Calculated properties

MACE-MPA-0 (machine-learned potential) run on La2Zn2AsSbO2 [P4mm] finished: stiffness matrix element C44 = 25.41 GPa, ν_VRH = 0.316, longitudinal sound velocity vl (polycrystalline) = 4.068 km s⁻¹, vt (polycrystal) = 2.111 km s⁻¹, Debye temperature from elastic constants = 258.0 K
MACE-MPA-0 (machine-learned potential) run on BeHgGe2P4 [I-4] finished: stiffness matrix element C44 = 41.11 GPa, ν_VRH = 0.310, longitudinal sound velocity vl (polycrystalline) = 4.845 km s⁻¹, vt (polycrystal) = 2.544 km s⁻¹, Debye temperature from elastic constants = 311.3 K
PET-OMat-S (machine-learned potential) run on NiAuIn4 [P4/mmm] finished: stiffness matrix element C44 = 28.68 GPa, ν_VRH = 0.305, longitudinal sound velocity vl (polycrystalline) = 3.286 km s⁻¹, vt (polycrystal) = 1.740 km s⁻¹, Debye temperature from elastic constants = 205.6 K
PBEsol run on Cs2GeF4Br2 [I4/mmm] finished: stiffness matrix element C44 = 2.19 GPa, highest Γ-point phonon frequency of the simulation cell = 553.8 1/cm, ν_VRH = 0.366, longitudinal sound velocity vl (polycrystalline) = 2.221 km s⁻¹, vt (polycrystal) = 1.022 km s⁻¹, Debye temperature from elastic constants = 112.2 K
MACE-MPA-0 (machine-learned potential) run on CaLaZn3In [P3m1] finished: stiffness matrix element C44 = 27.52 GPa, ν_VRH = 0.228, longitudinal sound velocity vl (polycrystalline) = 3.758 km s⁻¹, vt (polycrystal) = 2.232 km s⁻¹, Debye temperature from elastic constants = 255.8 K
HSE06 run on YGaO2Te [P4mm] finished: stiffness matrix element C44 = 31.89 GPa, ν_VRH = 0.287, longitudinal sound velocity vl (polycrystalline) = 5.306 km s⁻¹, vt (polycrystal) = 2.902 km s⁻¹, Debye temperature from elastic constants = 367.4 K
SevenNet-0 (machine-learned potential) run on KLiSe [P-6m2] finished: stiffness matrix element C44 = 10.04 GPa, ν_VRH = 0.235, longitudinal sound velocity vl (polycrystalline) = 3.934 km s⁻¹, vt (polycrystal) = 2.316 km s⁻¹, Debye temperature from elastic constants = 256.5 K
PET-OMAD-S (machine-learned potential) run on W2IrRu [P4/mmm] finished: stiffness matrix element C44 = 175.5 GPa, ν_VRH = 0.306, longitudinal sound velocity vl (polycrystalline) = 5.240 km s⁻¹, vt (polycrystal) = 2.771 km s⁻¹, Debye temperature from elastic constants = 377.1 K
PET-OMat-S (machine-learned potential) run on InSbO3 [R3m] finished: stiffness matrix element C44 = 13.17 GPa, ν_VRH = 0.360, longitudinal sound velocity vl (polycrystalline) = 4.138 km s⁻¹, vt (polycrystal) = 1.934 km s⁻¹, Debye temperature from elastic constants = 254.7 K
SevenNet-0 (machine-learned potential) run on CaFe2Al3 [P4/mmm] finished: stiffness matrix element C44 = 68.54 GPa, ν_VRH = 0.299, longitudinal sound velocity vl (polycrystalline) = 5.985 km s⁻¹, vt (polycrystal) = 3.206 km s⁻¹, Debye temperature from elastic constants = 428.3 K
PET-OMat-S (machine-learned potential) run on Na2MnSnCl6 [R3] finished: stiffness matrix element C44 = 11.41 GPa, ν_VRH = 0.339, longitudinal sound velocity vl (polycrystalline) = 3.840 km s⁻¹, vt (polycrystal) = 1.897 km s⁻¹, Debye temperature from elastic constants = 213.5 K
PBEsol run on TiPdGe [F-43m] finished: stiffness matrix element C44 = 77.44 GPa, ν_VRH = 0.336, longitudinal sound velocity vl (polycrystalline) = 5.494 km s⁻¹, vt (polycrystal) = 2.728 km s⁻¹, Debye temperature from elastic constants = 354.6 K
PET-MAD-S 1.6 (machine-learned potential) run on NaCd2InS4 [I-42m] finished: stiffness matrix element C44 = 19.36 GPa, ν_VRH = 0.387, longitudinal sound velocity vl (polycrystalline) = 4.049 km s⁻¹, vt (polycrystal) = 1.742 km s⁻¹, Debye temperature from elastic constants = 198.0 K
SevenNet-l3i5 (machine-learned potential) run on TaZnAl2 [I4/mmm] finished: stiffness matrix element C44 = 50.02 GPa, ν_VRH = 0.370, longitudinal sound velocity vl (polycrystalline) = 4.802 km s⁻¹, vt (polycrystal) = 2.183 km s⁻¹, Debye temperature from elastic constants = 293.0 K
rVV10 run on MgVI4 [R-3m] finished: stiffness matrix element C44 = 6.49 GPa, highest spin magnetic moment among all atomic sites = 2.783 μ_B, ν_VRH = 0.277
PET-OMat-S+D3(BJ) (machine-learned potential) run on Na2LiAu3C6 [R32] finished: stiffness matrix element C44 = 1.77 GPa, highest Γ-point phonon frequency of the simulation cell = 2006 1/cm, ν_VRH = 0.291
SevenNet-l3i5 (machine-learned potential) run on CaSnS2 [P4/mmm] finished: stiffness matrix element C44 = 16.27 GPa, ν_VRH = 0.279, longitudinal sound velocity vl (polycrystalline) = 4.620 km s⁻¹, vt (polycrystal) = 2.558 km s⁻¹, Debye temperature from elastic constants = 293.6 K
PET-OMat-S (machine-learned potential) run on BeAg2TiSe4 [I-4] finished: stiffness matrix element C44 = 15.30 GPa, ν_VRH = 0.384, longitudinal sound velocity vl (polycrystalline) = 3.779 km s⁻¹, vt (polycrystal) = 1.639 km s⁻¹, Debye temperature from elastic constants = 191.7 K
PBEsol run on CrSnO4 [P213] finished: stiffness matrix element C44 = 19.06 GPa, ν_VRH = 0.229, longitudinal sound velocity vl (polycrystalline) = 3.516 km s⁻¹, vt (polycrystal) = 2.086 km s⁻¹, Debye temperature from elastic constants = 284.1 K
PET-OMat-S (machine-learned potential) run on Rh2Al2Sn [P-3m1] finished: stiffness matrix element C44 = 41.09 GPa, ν_VRH = 0.335, longitudinal sound velocity vl (polycrystalline) = 5.241 km s⁻¹, vt (polycrystal) = 2.611 km s⁻¹, Debye temperature from elastic constants = 338.0 K
PET-MAD-S 1.6+D3(BJ) (machine-learned potential) run on Ga3Al4N7 [R3m] finished: stiffness matrix element C44 = 106.5 GPa, ν_VRH = 0.241, Vickers hardness (empirical model) = 18.59 GPa, longitudinal sound velocity vl (polycrystalline) = 8.877 km s⁻¹, vt (polycrystal) = 5.183 km s⁻¹, Debye temperature from elastic constants = 775.6 K
PET-OMat-S (machine-learned potential) run on HfMoC [P31m] finished: stiffness matrix element C44 = 102.4 GPa, ν_VRH = 0.314, longitudinal sound velocity vl (polycrystalline) = 5.589 km s⁻¹, vt (polycrystal) = 2.911 km s⁻¹, Debye temperature from elastic constants = 401.2 K
MACE-MPA-0 (machine-learned potential) run on AgZnBiO4 [I-4] (remark: doubtful: it relaxed to a cell whose proportions differ from the given one's by over 8%) finished: stiffness matrix element C44 = 14.65 GPa, ν_VRH = 0.372, longitudinal sound velocity vl (polycrystalline) = 2.977 km s⁻¹, vt (polycrystal) = 1.342 km s⁻¹, Debye temperature from elastic constants = 173.2 K
PET-MAD-S 1.6+D3(BJ) (machine-learned potential) run on ScGe2NbO8 [I-4] finished: stiffness matrix element C44 = 61.77 GPa, ν_VRH = 0.326, longitudinal sound velocity vl (polycrystalline) = 7.631 km s⁻¹, vt (polycrystal) = 3.876 km s⁻¹, Debye temperature from elastic constants = 601.6 K
PET-OMAD-S (machine-learned potential) run on ikunolite (Bi4S3) finished: stiffness matrix element C44 = 25.77 GPa, ν_VRH = 0.314, longitudinal sound velocity vl (polycrystalline) = 2.789 km s⁻¹, vt (polycrystal) = 1.453 km s⁻¹, Debye temperature from elastic constants = 160.6 K
SevenNet-0 (machine-learned potential) run on Ca2Zn3La [P4/mmm] finished: stiffness matrix element C44 = 19.19 GPa, ν_VRH = 0.298, longitudinal sound velocity vl (polycrystalline) = 3.756 km s⁻¹, vt (polycrystal) = 2.016 km s⁻¹, Debye temperature from elastic constants = 227.4 K
PET-OMat-S (machine-learned potential) run on RuCu8 [I4/mmm] finished: stiffness matrix element C44 = 86.31 GPa, ν_VRH = 0.355, longitudinal sound velocity vl (polycrystalline) = 4.870 km s⁻¹, vt (polycrystal) = 2.310 km s⁻¹, Debye temperature from elastic constants = 336.6 K
PET-OMAD-S (machine-learned potential) run on Mg3AlB8 [P6/mmm] finished: stiffness matrix element C44 = 57.77 GPa, ν_VRH = 0.191, longitudinal sound velocity vl (polycrystalline) = 10.68 km s⁻¹, vt (polycrystal) = 6.606 km s⁻¹, Debye temperature from elastic constants = 1036 K
MACE-MPA-0 (machine-learned potential) run on Nb3Mo3PtAl [R3] finished: stiffness matrix element C44 = 109.0 GPa, ν_VRH = 0.309, longitudinal sound velocity vl (polycrystalline) = 5.660 km s⁻¹, vt (polycrystal) = 2.974 km s⁻¹, Debye temperature from elastic constants = 388.4 K
SevenNet-0 (machine-learned potential) run on MgSc2HfO6 [R3] finished: stiffness matrix element C44 = 73.53 GPa, highest Γ-point phonon frequency of the simulation cell = 638.9 1/cm, ν_VRH = 0.300, longitudinal sound velocity vl (polycrystalline) = 6.808 km s⁻¹, vt (polycrystal) = 3.636 km s⁻¹, Debye temperature from elastic constants = 530.8 K
PET-OMat-S+D3(BJ) (machine-learned potential) run on HgAg2SiTe4 [I-42m] finished: stiffness matrix element C44 = 16.19 GPa, ν_VRH = 0.372, longitudinal sound velocity vl (polycrystalline) = 3.111 km s⁻¹, vt (polycrystal) = 1.406 km s⁻¹, Debye temperature from elastic constants = 150.4 K
SevenNet-0 (machine-learned potential) run on K2ScBO4 [I-4] finished: stiffness matrix element C44 = 30.15 GPa, ν_VRH = 0.330